Computed values

With r2SCAN, we obtain for Cu2Mn2Ga2Se5S in P1 (remark: not the ground state; doubtful: it includes the strain energy of another functional's geometry) a mixing energy relative to CuMnGaS3 and CuMnGaSe3 in the Cm structure of -0.943 meV/atom.